Simulation summary

- quartz (silica) (P3₂21), Hf–vacancy defect pair (Hf_Si–V_O), charge +1, spin 1/2, about C1 symmetry, nucleus: O with 1 Si at 1.62 Å and 1 Hf at 1.88 Å, 4.02 Å from the atom with the most spin: r2SCAN on HSE06 geometries (remark: this charge is never the stable one) quadrupole coupling eQVzz/h of ¹⁷O -2.97 MHz, net spin on the atom (in its Voronoi cell) 0.003 electrons